crystal; system; method; remark; isotropic component of the ¹⁷⁷Hf hyperfine tensor [MHz]; ¹⁷⁷Hf dipolar HFC A_dip (A∥ = A_iso + 2A_dip) [MHz]
hafnon (hafnium silicate); Si on the Hf site neighboring Si on the Hf site, charge +3, spin 3/2, about C1 symmetry, nucleus: Hf with 8 O at 2.04 to 2.33 Å, 4.05 Å from the atom with the most spin; HSE06; the isotropic part lacks core polarization; -9.43; -0.23